Computed values

According to DFT-PBEsol, ZnLa (space group No. 221) has a density ρ of 6.761 g/cm^3, a mean nearest-neighbour distance of 3.194 Å, a unit-cell parameter a of 3.688 Å and an average distance from the La site to its 8 nearest neighbors of 3.194 Å. When it is measured, a = 3.75 Å (B2 (CsCl type)).
At the rVV10 level, PdPtGe (space group I-4m2) shows an average DOS within approximately ±0.2 eV of the Fermi level of 0.294 states/eV per atom and a mean magnitude of the group velocity on the Fermi surface of 9.266 10⁵ m/s.